aqueous [Cd(C2H3O2)(OH)(H2O)3], distorted trigonal bipyramidal, singlet, ligand bound by 1 carboxyl O; ligand, in any protonation state: acetate by B3LYP-D4/C-PCM with no outer waters -> bond length from Cd to the ligand's carboxyl O 2.224 Å, bond length from Cd to hydroxide 2.122 Å, shortest bond length from Cd to water 2.364 Å, longest bond length from Cd to water 2.439 Å